First-principles data

Compound & Space group & System & Theory & Remark & Result \\
\hline
trigonal WMoSe$_2$Te$_2$ & P3m1 & at 0.5 GPa & PBE+D3(BJ) & - & hole mass (harmonic mean over directions) 1.015 m_e \\
tetragonal ordered Ga$_{0.25}$Al$_{0.75}$N & P-4m2 & -2.4% biaxial strain in the (110) plane & r2SCAN & doubtful & hole mass (harmonic mean over directions) 0.686 m_e \\
orthorhombic Mg$_2$ZnHgSTe$_3$ & Pmm2 & +0.5% biaxial strain in the (001) plane & r2SCAN & - & hole mass (harmonic mean over directions) 0.554 m_e; energy relative to the unstrained cell 0.224 meV/atom; mean in-plane stress, positive in tension 0.240 GPa \\
tetragonal Pb$_2$ZrTiO$_6$ & I4/m & +1.5% biaxial strain in the (001) plane & PBEsol & - & hole mass (harmonic mean over directions) 0.628 m_e; energy relative to the unstrained cell 4.997 meV/atom; mean in-plane stress, positive in tension 4.142 GPa \\
InGa2Al2Sb5 & Cm & - & r2SCAN & - & hole mass (harmonic mean over directions) 0.120 m_e \\
rhombohedral Mg$_2$ZrGeO$_6$ & R3 & - & LDA & doubtful & hole mass (harmonic mean over directions) 3.175 m_e \\
Ag5PS4Cl2 & Amm2 & -0.8% biaxial strain in the (010) plane & PBE & doubtful & hole mass (harmonic mean over directions) 1.454 m_e \\
orthorhombic ordered Sc$_{0.5}$In$_{0.5}$N & Imma & - & PBEsol & doubtful & hole mass (harmonic mean over directions) 0.559 m_e \\